Simulation summary

PET-OMat-S (machine-learned potential) run on antifluorite K₂S (remark: without LO-TO splitting) finished: ω_max(Γ) = 154 cm-1
MACE-MPA-0 (machine-learned potential) run on Ni₂PtPd (space group P4/mmm, no. 123) finished: minimum optical phonon frequency ω_min at the Γ point (imaginary modes negative) = 94.66 cm-1
rigid-ion Morse (force field) run on ordered BaZr₀.₅Ti₀.₅O₃ (space group Fm3̄m, no. 225), uniaxial [110] strain of +1% finished: minimum optical phonon frequency ω_min at the Γ point (imaginary modes negative) = 117.9 cm-1
LDA run on Ag₅Cu₂In₅ (space group P3m1, no. 156) finished: V/N = 18.3 Å³ per atom
LDA run on RuPtCu₂Al₈ (space group C222, no. 21), -2.25% biaxial strain parallel to (001) finished: V/N = 14.4 Å³ per atom
LDA run on GaTe, 2D form finished: theoretical minimum direct band gap = 2.007 eV
r2SCAN run on rhombohedral BiFeO₃ (space group R3c, no. 161), under 5 GPa pressure (remark: without LO-TO splitting) finished: ω_max(Γ) = 654 cm-1; vs measured: BiFeO3 (R3c) at ambient pressure: highest zone-centre phonon = 598.84 cm⁻¹ (E mode, highest Raman-active mode)
PBE run on rocksalt ZrC (space group Fm3̄m, no. 225) finished: formation energy = -0.95 eV/atom; vs measured: formation enthalpy = -47.7 kcal/mol, or -1.03 eV/atom (cubic)
AM05 run on Zr₂P (space group P6̄2m, no. 189) finished: density of states within about 0.2 eV of the Fermi energy = 0.677 states/eV per atom
rev-vdW-DF2 run on Sc₂Ge₂Te₅ (space group P3̄m1, no. 164), uniaxial [11̄00] strain of +3% finished: average Poisson strain = -0.719 %
LDA run on Ga₃Li (space group Pm3̄m, no. 221), (111) in-plane biaxial strain of -2.4%, no out-of-plane cell relaxation (remark: doubtful) finished: Fermi-surface average of vF = 12.92 10⁵ m/s
PET-OMAD-S (machine-learned potential) run on tausonite (SrTiO₃), +3% biaxial strain parallel to (001) finished: E(ε) − E(0) = 22.29 meV/atom, mean in-plane stress σ∥ (positive = tensile) = 9.575 GPa
PBE+U run on Ag₄CrFe₃O₈ (space group C2/m, no. 12) finished: formation energy = -1.23 eV/atom
SevenNet-0 (machine-learned potential) run on SnPbHf₂O₆ (space group Amm2, no. 38), (010) in-plane biaxial strain of +2%, no out-of-plane cell relaxation finished: E(ε) − E(0) = 9.991 meV/atom, mean in-plane stress σ∥ (positive = tensile) = 5.198 GPa
PBEsol run on PtPdGe₂ (space group Pmc2₁, no. 26), +3% [001] uniaxial strain, lateral dimensions fixed finished: mean NN distance = 2.507 Å, distance from platinum to the closest atom in its first coordination shell = 2.493 Å, maximum distance from Pt to its first-shell neighbors = 3.045 Å
PBE+D3(BJ) run on ordered GaTe₀.₅Se₀.₅ (space group P6̄m2, no. 187) finished: bulk modulus B = 29 GPa